DFT results

Task: estimate the rev-vdW-DF2 with spin-orbit coupling result for a 6-layer stack of BN in Ab Bc Ab Bc Ca Bc stacking (stacking written from the bottom layer up, anion sites capitalized) (remark: not checked against measurements).
Answer: share of the valence band maximum on layer 6 from the bottom 0.00 %, conduction band minimum relative to the vacuum above (at M) -1.763 eV, share of the conduction band minimum on layer 1 from the bottom 0.00 %, share of the conduction band minimum on layer 2 from the bottom 3 %, share of the conduction band minimum on layer 3 from the bottom 12 % and share of the conduction band minimum on layer 4 from the bottom 27 %